First-principles data

Task: estimate the HSE06 result for the (100) facet of Y2LaMg5 in No. 139 (t_film = 7.9 Å).
Answer: work function 3.52 eV

Q: What does EV93 give for the (100) facet of In5Ni6Mg in No. 12 (t_film = 19.6 Å)?
A: The work function is 3.93 eV.

Task: estimate the HSE12s result for the (10-10) facet of Ag6LaBa2 in No. 191 (t_film = 21.6 Å).
Answer: work function 2.82 eV

Task: estimate the MVS result for the (110) facet of GaInLaCa in No. 216 (t_film = 8.0 Å) (remark: doubtful: the cell's symmetry or starting geometry may have kept it from a lower structure).
Answer: work function 3.45 eV

Q: What does PBEsol give for the (111) facet of Ti3Te in No. 221 (t_film = 11.8 Å)?
A: The work function is 3.92 eV.

Task: estimate the r²SCAN+D3(BJ) result for the (010) facet of RbO2 in No. 15 (t_film = 4.5 Å).
Answer: work function 3.52 eV

Task: estimate the HISS result for the (100) facet of Ga2Au2Y in No. 129 (t_film = 4.3 Å) (remark: doubtful: the cells may differ in a second way, such as a distortion that only some of them made, so their differences needn't come from the stated change).
Answer: work function 4.16 eV

Q: What does PBEsol give for a slab model of the (100) surface of NbZr2 (roughly 8 Å in thickness, outermost Nb sites occupied by Mo)?
A: The work function is 3.50 eV.

Q: What does PBEsol give for a slab model of the (111) surface of V (roughly 8 Å in thickness, outermost V sites occupied by W)?
A: The work function is 4.21 eV.

Q: What does LDA give for the (001) facet of WTa10 in No. 12 (t_film = 18.5 Å)?
A: The work function is 3.73 eV.

Q: What does HSE12s+SOC give for a slab model of the (110) surface of Al5RhRu4 (approx. thickness: 9 Å, orientation: {310} (parent cubic basis), substitution: Ga for outermost Al)?
A: The work function is 4.18 eV.

Task: estimate the r2SCAN result for a slab model of the (100) surface of InPt4 (approx. thickness: 9 Å, orientation: {310} (parent cubic basis), substitution: Pd for outermost Pt).
Answer: work function 4.69 eV

Q: What does PBEsol give for the (001) surface of MgB4 in Pnma (3.7 Å film)?
A: The work function is 4.05 eV.

Q: What does HSE06 give for the (010) facet of IrY2Si in No. 38 (t_film = 6.2 Å)?
A: The work function is 3.64 eV.

Q: What does WC give for the (010) facet of BiSn2Au3 in No. 11 (t_film = 8.4 Å)?
A: The work function is 4.14 eV.

Task: estimate the vdW-DF3-opt1 result for the (10-10) facet of AlCu3La2 in No. 194 (t_film = 14.4 Å).
Answer: work function 2.58 eV

Q: What does HSE06 give for a slab model of the (10-10) surface of InNi2Mg (≈11-Å-thick layer with the outermost In substituted by Al, indices in the ordered crystal's lattice basis)?
A: The work function is 4.30 eV.

Task: estimate the PBEsol result for the (100) surface of Ba3Al2Sn2 in Immm (4.6 Å film).
Answer: work function 2.58 eV

Q: What does LDA give for the (001) facet of arsenopyrite-type RhSb2 (t_film = 9.0 Å)?
A: The work function is 4.79 eV.

Q: What does PBEsol give for a slab model of the (001) surface of Al4Ag2La3 (roughly 8 angstroms thick, using the ordered phase's crystallographic axes)?
A: The work function is 3.36 eV.

Task: estimate the vdW-DF2 result for the (110) facet of YLa4Se5 in No. 139 (t_film = 11.9 Å).
Answer: work function 2.90 eV

Task: estimate the PBEsol result for the (101) facet of CoRh4Ir5 in No. 123 (t_film = 10.6 Å).
Answer: work function 4.86 eV

Task: estimate the PBEsol result for the (100) surface of Rh5Ge3 in Pbam (10.8 Å film).
Answer: work function 4.57 eV

Task: estimate the rVV10 result for an ultrathin sheet of Ga2MgTe4 in No. 166 (layer count 1).
Answer: work function 4.67 eV

Q: What does PBEsol give for the (001) facet of Bi2In3La in No. 15 (t_film = 18.4 Å)?
A: The work function is 3.91 eV.

Task: estimate the PBEsol result for the (010) facet of Ta2HfC2 in No. 71 (t_film = 4.3 Å).
Answer: work function 3.80 eV

Q: What does HSE06 give for the (10-10) surface of ScRuIn in P-62m (4.4 Å film)?
A: The work function is 3.88 eV.

Q: What does r2SCAN give for a slab model of the (11-20) surface of Zr3C (roughly 8 Å in thickness, outermost Zr sites occupied by Ti)?
A: The work function is 3.37 eV.

Task: estimate the PBEsol result for the (100) facet of Mo5Sc in No. 12 (t_film = 14.3 Å).
Answer: work function 4.08 eV

Task: estimate the PBEsol result for the (010) facet of Ni2CoMoSi5 in No. 44 (t_film = 7.6 Å).
Answer: work function 4.62 eV

Task: estimate the HSE06 result for the (001) surface of TaRh in P4/nmm (6.0 Å film).
Answer: work function 4.07 eV

Q: What does HSE03 give for the (110) surface of Mg4AgIn5 in P4/mmm (6.8 Å film)?
A: The work function is 3.92 eV.